First-principles data

Formula, Symmetry, Method, Result
Sn4W4O17, P1, r2SCAN+U, atomic volume 13.5 Å3/atom
ZnBe4Se5, Cmc2_1, r2SCAN+rVV10, crystal density 4.57 g/cm3; E_hull (compound itself excluded from the hull) 16 meV atom⁻¹; cohesive energy 3.98 eV/atom
IrPS, Pca21, HSE06, theoretical minimum direct energy gap 3.34 eV
RhPt6Ge, Fm-3m, r²SCAN, E_form -0.12 eV/atom